amorphous SiO₂ with 4.1×10¹⁴ OH/cm², reaction [C6H5O]* + Ru(tmm)(CO)3 → [C6H5O]Ru(tmm)(CO)2* + CO (Ru(tmm)(CO)3 = tricarbonyl(trimethylenemethane)ruthenium) at a full inhibitor layer of phenol (bound by phenol + OH* → C6H5O* + H2O; 4.1 per nm²), less one molecule per cell,, surface cell area 1.45 nm², p = 10 Pa by transition-state theory on HSE06-D3(BJ)//r2SCAN+rVV10 (remark: not checked against measurements; from a constrained structure, not a true saddle; one patch of a glass that a learned potential made; the slab has a lower form; with estimated vibrations) → Arrhenius Ea of the reaction from the adsorbed state at 250 °C 2.57 eV, lg(k/s⁻¹) for the reaction starting from the adsorbed state, 250 °C -12.8, log10 of the backward rate constant (s⁻¹) at 250 °C 10.9, log10 of the reaction probability per impingement at T = 250 °C -25.0
bare amorphous HfO2, reaction O-[C3H9Si]* + Hf(NMe2)4 → O-Hf(NMe2)3* + [C3H9Si]NMe2 (Hf(NMe2)4 = tetrakis(dimethylamido)hafnium) at a full inhibitor layer of (dimethylamino)trimethylsilane (bound by SiMe3(NMe2) → SiC3H9* + C2H6N*; 0.8 per nm²), 1.19 nm² cell, gas at 10 Pa by transition-state theory on rev-vdW-DF2//r2SCAN+rVV10 (remark: not checked against measurements; one patch of a glass that a learned potential made; with estimated vibrations) → Arrhenius Ea of the reaction from the adsorbed state at 250 °C 1.22 eV, lg(k/s⁻¹) for the reaction starting from the adsorbed state, 250 °C 1.3, log10 of the backward rate constant (s⁻¹) at 250 °C -0.8, log10 of the reaction probability per impingement at T = 250 °C -11.4